DFT results

Task: estimate the rev-vdW-DF2 result for C in place of one Al atom in the top plane of the Al/Ni-terminated NiAl(110) surface (C relaxes off the site) (remark: this method missed its lab check on pure metals; reference state: metastable, as a structure with a displaced host atom lies lower).
Answer: energy of the impurity at this site relative to the same kind of site 4.2 Å deep (negative means more stable here) -0.70 eV